{"compound": "substitutional Mn on Rh sites at the RhAl(110)/O-terminated α-quartz SiO₂(0001) coincidence interface", "system": "A = 1.25 nm² per solute, coincidence lattice of 10:6 surface meshes, azimuthal rotation 0°, SiO₂ strained by 0.9% and -1.1%", "method": "r2SCAN", "remark": "not checked against measurements; an idealized interface, with no sites tried inside the SiO2; the partner has distorted; the conductor would break within itself first; the fracture surfaces are metastable; the bare oxygen-rich face may have a lower form", "free-surface segregation energy from a substitutional site in bulk RhAl (negative if bound) (solute on the RhAl fracture surface) [eV]": -2.90}